formula & symmetry & case & theory & remark & result \\
\hline
Ti₂Nb₃MoC₆ (titanium niobium molybdenum carbide) & C2/m, no. 12 & - & linear response in r2SCAN & - & electron-phonon coupling λ 0.95 \\
ZrPtGe (zirconium platinum germanide) & F4̄3m, no. 216 & (100) slab & r2SCAN & - & surface energy 2.00 J/m2 \\
Ta₂W₂O₁₁ (tantalum tungsten oxide) & C2/m, no. 12 & - & r2SCAN+U & without LO-TO splitting & highest zone-center phonon 1000 cm-1 \\
NiPtPb2 & P-3m1 & (10-10) surface, no spin & r2SCAN & - & surface energy 0.83 J/m2 \\
intermetallic Li₂In₃Sn₃ & I4̄m2, no. 119 & - & r2SCAN, from the Fermi surface & - & mean plasma frequency 3.67 eV \\
Pb₂GeTa₄O₁₃ & P2₁, no. 4 & - & Boltzmann equation in r2SCAN & - & share of the lattice thermal conductivity that is tunnelling between modes at 300 K by the Boltzmann equation in r2SCAN 44.54 %; ratio of the best direction's lattice thermal conductivity to the worst's at 300 K by the Boltzmann equation in r2SCAN 1.22; lattice thermal conductivity in its worst direction at 300 K by the Boltzmann equation in r2SCAN 1.36 W/(m K); mean width of the phonons, as a share of their frequency, in r2SCAN at 300 K 3.7 %; mean lattice thermal conductivity at 300 K by the Boltzmann equation in r2SCAN 1.49 W/(m K) \\
trirutile zinc tantalate & - & - & Meep, on r2SCAN with the gap of HSE06 & - & wire-grid extinction ratio at 193 nm 35.0 dB; wire-grid transmittance at 193 nm 23 % \\
Be₂H₂Se & I4̄2d, no. 122 & - & r2SCAN & - & volume 10.7 Å³/atom \\
intermetallic TiCrRe₂ & Fm3̄m, no. 225 & - & r2SCAN & - & formation energy -0.17 eV/atom \\
YAg₃S₂Cl₂ & R3̄m, no. 166 & - & r2SCAN & - & density 5.34 g/cm³; energy above competing phases 105 meV/atom; cohesive energy 3.75 eV/atom \\
ordered Mg₀.₂₅Cd₀.₂₅Zn₀.₅P (001) surface & P2₁, no. 4 & - & r2SCAN & - & surface energy 0.61 J/m2 \\
Mg₄SnAs₂Se₃ & I4̄m2, no. 119 & - & HSE06 & - & calculated least direct gap 1.56 eV \\
InAsSe & Pnma, no. 62 & - & HSE06 & - & calculated band gap 1.20 eV \\
Y₂InN₃ (yttrium indium nitride) & Immm, no. 71 & - & r2SCAN & - & calculated band gap 1.70 eV \\
Sc₂Mg₁₂N₃ (scandium magnesium nitride) & P3m1, no. 156 & - & r2SCAN & - & volume 18.7 Å³/atom \\
orthorhombic Sb2Se3 & Pnma & - & r2SCAN+rVV10 & - & shear modulus 14 GPa; Young's modulus 36 GPa \\
ordered GeAs₁.₅P₀.₅ & Pmm2, no. 25 & temperature: 900, bands: hse06, carriers: holes, doping: 19 & strained cells' levels (r2SCAN, without spin-orbit coupling) & - & holes' deformation potential 1.4 eV \\
TiTaN₂ (titanium tantalum nitride) & P6₃/mmc, no. 194 & - & PBEsol & - & magnetic moment 0.00 μB/atom \\
K₃TeSe₂Cl (013) surface & Amm2, no. 38 & - & r2SCAN+rVV10 & - & surface energy 0.31 J/m2 \\
K2HgZn2SiTe6 & C2/c & (11-3) surface & r2SCAN & perhaps lowered by a distortion & surface energy 0.26 J/m2 \\
BaZn₄Se₅ (barium zinc selenide) & P4̄m2, no. 115 & - & HSE06 & - & calculated band gap 2.19 eV \\
Ta2Nb2C3S2 & R-3m & - & r2SCAN+D4 & - & shear modulus 66 GPa; Young's modulus 165 GPa \\
intermetallic Hf₂Co₁₇ & R3̄m, no. 166 & - & r2SCAN & - & formation energy -0.07 eV/atom \\
Tl₂CuCdScTe₄ & R3m, no. 160 & temperature: 600, bands: hse06, doping: 19 & Boltzmann transport at a constant relaxation time (r2SCAN's bands fitted to HSE06's, with spin-orbit coupling) & - & Seebeck coefficient with 10¹⁹ electrons per cm³ at 600 K from the bands alone -493 μV/K; conductivity mass with 10¹⁹ electrons per cm³ at 600 K 1.13 mₑ; complexity factor with 10¹⁹ electrons per cm³ at 600 K 2.9; peak power factor with electrons at 600 K for 10 fs 35.9 μW/(cm K²); peak power factor with electrons at 600 K for 10 fs along the best axis 46.1 μW/(cm K²); ratio of the best axis's peak power factor with electrons at 600 K to the worst axis's at that doping 3.0 \\